PET-OMat-S (machine-learned potential) predicts that a neutral Au vacancy in Pt3Au (R-3m) (36-atom cell, Pt-rich) has a formation energy E_f of 0.7 eV.
mBEEF gives the neutral Bi vacancy in Ga2Sn2Bi (I4/mmm) (relative to the pure elements, supercell of 25 atoms) (remark: doubtful: it includes the strain energy of another functional's geometry) a formation energy E_f of -0.1 eV.
PET-OMAD-S (machine-learned potential) gives neutral antisite Ge on the Ru sublattice in LaNiRuGe2 (I-4m2) (relative to the pure elements, supercell of 25 atoms) a formation energy E_f of 0.6 eV.
HSE06 predicts that neutral antisite Si on the Cu sublattice (site 2 of 3) in Sr2NiCu3Si2 (P3m1) (relative to the pure elements, supercell of 32 atoms) (remark: doubtful: it includes the strain energy of another functional's geometry) has a formation energy E_f of -0.5 eV.
PBEsol predicts that neutral antisite Cu on the Ga sublattice in CuInGa4O8 (F-43m) (relative to the pure elements, supercell of 28 atoms) has a formation energy E_f of 2.9 eV.
r2SCAN gives neutral antisite Se on the Pt sublattice (site 2 of 2) in TiPt4Se10 (P-3m1) (relative to the pure elements, supercell of 45 atoms) (remark: doubtful: it includes the strain energy of another functional's geometry) a formation energy E_f of 2.1 eV.
optB86b-vdW gives a neutral Li interstitial in Ge4Si3 (Cm) (42-atom cell, Ge-rich) (remark: doubtful: it includes the strain energy of another functional's geometry) a formation energy E_f of 0.4 eV.
WC gives a neutral interstitial O atom in ordered Sc0.6In0.2Ga0.2N (R3m) (relative to the pure elements, supercell of 40 atoms) (remark: doubtful: it includes the strain energy of another functional's geometry) a formation energy E_f of 0.9 eV.
SevenNet-l3i5 (machine-learned potential) gives neutral antisite Ti on the Nb sublattice (next to 4 Nb and 10 Ti) in Ti5Nb5Mo2 (C2/m) (relative to the pure elements, supercell of 36 atoms) a formation energy E_f of 0.1 eV.
r2SCAN predicts that the neutral Mo vacancy in VWMoRu (F-43m) (relative to the pure elements, supercell of 32 atoms) has a formation energy E_f of 2.2 eV.
HSE06 gives the neutral Nb vacancy (3-fold site) in NbN (P-62m) (in the nitrogen-rich limit, using a cell of 36 atoms) (remark: doubtful: it includes the strain energy of another functional's geometry) a formation energy E_f of 2.9 eV.
HSE06 predicts that neutral antisite Fe on the P sublattice (9-fold site) in ZrFe6P4 (P-6m2) (relative to the pure elements, supercell of 33 atoms) (remark: doubtful: it includes the strain energy of another functional's geometry) has a formation energy E_f of 6.4 eV.
r2SCAN+rVV10 gives the neutral Ir vacancy (site 2 of 3) in La2Ir4CoAs3 (P-4m2) (relative to the pure elements, supercell of 30 atoms) (remark: doubtful: it includes the strain energy of another functional's geometry) a formation energy E_f of 0.7 eV.
r2SCAN predicts that neutral antisite Se on the S sublattice (site 1 of 2) in Ge7S2Se2Te3 (Cm) (relative to the pure elements, supercell of 56 atoms) has a formation energy E_f of 0.0 eV.
PBEsol gives the neutral K vacancy in KNaSmNbO5 (P4/nmm) (relative to the pure elements, supercell of 36 atoms) a formation energy E_f of 2.7 eV.
PBEsol+D3(BJ) predicts that the neutral Au vacancy (site 2 of 2) in AuI (C2/m) (in the iodine-rich limit, using a cell of 32 atoms) (remark: doubtful: it includes the strain energy of another functional's geometry) has a formation energy E_f of -0.1 eV.
PBEsol predicts that the neutral Ga vacancy (site 4 of 4) in ordered Ga0.8Al0.2As0.2Sb0.8 (Cm) (relative to the pure elements, supercell of 30 atoms) has a formation energy E_f of 2.1 eV.
r2SCAN predicts that the neutral Sc vacancy in YScGa2N4 (P2/m) (relative to the pure elements, supercell of 32 atoms) has a formation energy E_f of 9.0 eV.
PET-MAD-S 1.6 (machine-learned potential) predicts that a neutral N vacancy in Y3GaN (Cmcm) (30-atom cell, from the pure elements) has a formation energy E_f of 4.1 eV.
PET-OMAD-S (machine-learned potential) gives a neutral Hf vacancy (next to 2 Hf and 7 Ir) in Hf4Ir3Cu (Pmm2) (32-atom cell, from the pure elements) a formation energy E_f of 4.3 eV.
r2SCAN+SOC predicts that a neutral Sc vacancy in ScHfN (P3m1) (27-atom cell, from the pure elements) has a formation energy E_f of 3.4 eV.
r2SCAN gives the neutral Cd vacancy in CdGa2O4 (P-42m) (relative to the pure elements, supercell of 28 atoms) a formation energy E_f of 5.8 eV.
r2SCAN+rVV10 gives the neutral Y vacancy in YNi4Al (Cmmm) (relative to the pure elements, supercell of 36 atoms) a formation energy E_f of 4.9 eV.
AM05 gives a neutral Cu vacancy (site 2 of 3) in AuCu6Sn5 (P-6m2) (36-atom cell, from the pure elements) (remark: doubtful: it includes the strain energy of another functional's geometry) a formation energy E_f of 0.4 eV.
HSE06 predicts that a neutral N interstitial in TiTaAl4 (Cmcm) (36-atom cell, from the pure elements) (remark: doubtful: it includes the strain energy of another functional's geometry) has a formation energy E_f of -0.4 eV.
HSE06 predicts that neutral antisite Ga on the Sc sublattice (site 2 of 2) in ordered Sc0.375Ga0.375Al0.25N (P-4) (relative to the pure elements, supercell of 32 atoms) (remark: doubtful: it includes the strain energy of another functional's geometry) has a formation energy E_f of 2.2 eV.
r2SCAN predicts that the neutral Pd vacancy (14-fold site) in Pd5Cu5B2 (F-43m) (relative to the pure elements, supercell of 24 atoms) has a formation energy E_f of 2.1 eV.
HSE06 predicts that the neutral Sc vacancy in YScTe (P4/nmm) (relative to the pure elements, supercell of 24 atoms) (remark: doubtful: it includes the strain energy of another functional's geometry) has a formation energy E_f of -0.2 eV.
LDA gives the neutral Cu vacancy (6-fold site) in Y3Cu9Al2 (C2/m) (relative to the pure elements, supercell of 28 atoms) (remark: doubtful: it includes the strain energy of another functional's geometry) a formation energy E_f of 1.2 eV.
PBEsol gives a neutral interstitial O atom in Pd5Ag (P4/mmm) (in the palladium-rich limit, using a cell of 54 atoms) a formation energy E_f of 1.0 eV.
PBEsol predicts that the neutral Sb vacancy (site 1 of 2) in Sc4Sb3Te (Cmmm) (relative to the pure elements, supercell of 32 atoms) has a formation energy E_f of 3.2 eV.
SG4 predicts that the neutral As vacancy in MgRh6SiAs3 (P-6m2) (relative to the pure elements, supercell of 33 atoms) (remark: doubtful: it includes the strain energy of another functional's geometry) has a formation energy E_f of 2.9 eV.